Calculated properties

formula & method & remark & result \\
\hline
surface reaction between RuCl4* and SiH3* giving RuCl3* and SiH3Cl* on ruthenium (0001) & harmonic transition-state theory on r2SCAN+rVV10//rev-vdW-DF2 & the same calculation in rev-vdW-DF2 missed its lab check on barriers; only an estimate, as no saddle converged; a reactant or product has no intact minimum; further bonds break past the saddle & log10 of the forward rate coefficient in s⁻¹ per surface site at 200 °C, for unit coverages of the reactants -3.2; log10 of the forward rate coefficient in s⁻¹ per surface site at 300 °C, for unit coverages of the reactants -0.4; log10 of the forward rate coefficient in s⁻¹ per surface site at 400 °C, for unit coverages of the reactants 1.7 \\
the reaction CH* + O* → OH* + C* on Cu(111) & harmonic transition-state theory on rev-vdW-DF2 & this method missed its lab check on barriers & log10 of the forward rate coefficient in s⁻¹ per surface site at 200 °C, for unit coverages of the reactants -3.7; log10 of the forward rate coefficient in s⁻¹ per surface site at 300 °C, for unit coverages of the reactants -0.7; log10 of the forward rate coefficient in s⁻¹ per surface site at 400 °C, for unit coverages of the reactants 1.4; log10 of the reverse rate coefficient in s⁻¹ per surface site at 300 °C, for unit coverages of the reacting species 5.1 \\